DFT results

Compound & System & Functional & Density of states within about 0.2 eV of the Fermi energy [states/eV per atom] & Average electron speed at the Fermi level [10⁵ m/s] \\
\hline
gallium-I & biaxially strained by +1% in the (100) plane, cell otherwise fixed & LAK & 0.174 & 8.382 \\